First-principles data

* AlGa$_{2}$InS$_{6}$ (space group #15), free holes: HSE06 + SOC Seebeck coefficient α for a doping density of 1e+18/cm³ at 900 K 752 μV K⁻¹, Seebeck coefficient α for a doping density of 1e+19/cm³ at 900 K 554 μV K⁻¹, Seebeck coefficient α for a doping density of 1e+20/cm³ at 900 K 356 μV K⁻¹, Seebeck coefficient α for a doping density of 1e+21/cm³ at 900 K 156 μV K⁻¹
* MoMgO$_{4}$ (space group #63), mobile electrons: r²SCAN + SOC (remark: The electrons are so heavy that they may hop rather than move in bands, which the calculation assumes) Seebeck coefficient α for a doping density of 1e+18/cm³ at 900 K -890 μV K⁻¹, Seebeck coefficient α for a doping density of 1e+19/cm³ at 900 K -692 μV K⁻¹, Seebeck coefficient α for a doping density of 1e+20/cm³ at 900 K -493 μV K⁻¹, Seebeck coefficient α for a doping density of 1e+21/cm³ at 900 K -294 μV K⁻¹
* WC-type NbN, free holes: HSE06 + SOC Seebeck coefficient α for a doping density of 1e+18/cm³ at 900 K 48 μV K⁻¹, Seebeck coefficient α for a doping density of 1e+19/cm³ at 900 K 50 μV K⁻¹, Seebeck coefficient α for a doping density of 1e+20/cm³ at 900 K 68 μV K⁻¹, Seebeck coefficient α for a doping density of 1e+21/cm³ at 900 K 97 μV K⁻¹
* Pt$_{2}$NiSe$_{6}$ (space group #12), free holes: r²SCAN + SOC (remark: The undoped crystal's own electrons and holes change the coefficient by 10 μV/K or more up to 10²⁰ per cm³ at 300 K, up to 10²⁰ at 600 K and up to 10²¹ at 900 K, and the second set's often at heavier doping and lower temperature too. Those values, of which some even have their sign reversed, hang on the overlap, and on giving electrons and holes the same relaxation time. r2SCAN can close a real gap. HSE06 gives these bands a gap of 0.11 eV) Seebeck coefficient α for a doping density of 1e+18/cm³ at 900 K -59 μV K⁻¹, Seebeck coefficient α for a doping density of 1e+19/cm³ at 900 K -58 μV K⁻¹, Seebeck coefficient α for a doping density of 1e+20/cm³ at 900 K -46 μV K⁻¹, Seebeck coefficient α for a doping density of 1e+21/cm³ at 900 K 53 μV K⁻¹